DFT results

Formula & Space group & Functional & Result \\
\hline
ZnBiSrBaO$_6$ & No. 216 & G0W0@r²SCAN & band narrowing at E$_F$ from r2SCAN to G0W0 0.00 %; G0W0 occupied bandwidth (r2SCAN starting point) 5.82 eV; G_0W_0(r²SCAN) QP spectral weight Z at the Fermi energy 0.53 \\
YMnFe4 & #216 & DFT (r2SCAN) & formation enthalpy 0.09 eV/atom \\
WTaAs$_2$ & No. 187 & Meep, on r²SCAN & dense-line contrast of the mask 94.2 %; best focus (BF) difference between two pitches on the photomask 4.7 nm \\
Sn$_7$Sb$_2$Te$_2$ & No. 166 & DFT (PBEsol) & G-modulus 26 GPa; Young's modulus E 66 GPa \\